DFT results

r2SCAN predicts that Al8Y3Sr in R3m has a Sr 4d partial density of states at the Fermi level per eV per Sr atom of 0.64, an Y 4d partial density of states at the Fermi level per eV per Y atom of 1.11 and an Al 3p partial density of states at the Fermi level per eV per Al atom of 0.39. r2SCAN predicts that La6CoAu2N in P21/c has a La 5d partial density of states at the Fermi level per eV per La atom of 1.06, a La 4f partial density of states at the Fermi level per eV per La atom of 0.10, a Co 3d partial density of states at the Fermi level per eV per Co atom of 0.47, an Au 5d partial density of states at the Fermi level per eV per Au atom of 0.067 and a N 2p partial density of states at the Fermi level per eV per N atom of 0.12. r2SCAN+rVV10 gives Sn4AsTeSe2 in P2/m a Se 4p partial density of states at the Fermi level per eV per Se atom of 0.29. r2SCAN predicts that Fe3MnTi4 in P4/mmm has a Ti 3d partial density of states at the Fermi level per eV per Ti atom of 0.17, a Mn 3d partial density of states at the Fermi level per eV per Mn atom of 0.84 and a Fe 3d partial density of states at the Fermi level per eV per Fe atom of 0.21.